First-principles data

Cd₅TeS₄ (P3m1, no. 156)
functional: r2SCAN+rVV10
shear modulus: 15 GPa
modulus of elasticity in tension: 41 GPa